r2SCAN+rVV10 run on BeCl5CsK2 [No. 140] finished: calculated band gap = 5.85 eV
HSE06 run on Ag2C2O6Zn [No. 148] finished: calculated band gap = 3.14 eV
DD-RSH-CAM run on NaAl(PO4)F [C2/c] finished: calculated band gap = 10.68 eV
HSE06 run on calcium tungstate (CaWO4) [No. 121] finished: calculated band gap = 5.85 eV
r2SCAN run on AlBMn [No. 63] finished: calculated band gap = 0.00 eV
HSE06 run on Ba2Te4Th [No. 65] finished: calculated band gap = 2.29 eV
r2SCAN+U run on ferric oxide (Fe2O3) [No. 61] finished: calculated band gap = 2.23 eV [experiment: Fe2O3 (phase not stated): band gap 2.2 eV (bulk)]
r2SCAN+rVV10 run on Bi2KNa5 [No. 123] finished: calculated band gap = 0.19 eV
HSE06 run on AuBr3Rb [No. 139] finished: calculated band gap = 0.83 eV
HSE06 run on AsCoHf [No. 216] finished: calculated band gap = 1.80 eV
r2SCAN+U+rVV10 run on Br3Cl3W2 [No. 38] finished: calculated band gap = 3.65 eV
r2SCAN run on SeTe2Th [No. 59], non-spin-polarized finished: calculated band gap = 0.21 eV